DFT results

monoclinic ZrSi2O6 (C2/c, monoclinic), neutral vacancy on the oxygen sublattice (V_{O}), O-rich; r²SCAN; defect formation energy 5.77 eV